{"compound": "Sn4Fe", "space_group": "I4/mmm", "system": "119Sn Mössbauer spectroscopy", "method": "r2SCAN", "isomeric shift of Sn referred to CaSnO3 or SnO2 [mm/s]": 2.18, "quadrupolar splitting for Sn [mm/s]": -1.02, "Vzz(Sn) [×10²¹ V/m²]": 12.0, "Sn quadrupolar asymmetry parameter ηQ": 0.38}
{"compound": "SnY2S", "space_group": "R3m", "system": "119Sn Mössbauer spectroscopy", "method": "r2SCAN", "isomeric shift of Sn referred to CaSnO3 or SnO2 [mm/s]": 2.17, "quadrupolar splitting for Sn [mm/s]": 2.53, "Vzz(Sn) [×10²¹ V/m²]": -30.5, "Sn quadrupolar asymmetry parameter ηQ": 0.00}